Simulation summary

Q: What does PBEsol give for InAsS (P21/m, No. 11)?
A: The average volume per atom is 21.3 Å³ per atom.